Simulation summary

Formula; System; Method; Minimum Sn-Ru distance [Å]; net atomic charge of the Sn solute from Bader analysis [e]; Increase in normal expansion over the pure, solute-free grain boundary [Å]
Sn at the (11-23)[1-100] symmetric tilt grain boundary in hcp Ru; substituting for Ru, 3.63 solute atoms per nm²; r2SCAN; 2.67; 0.62; 0.13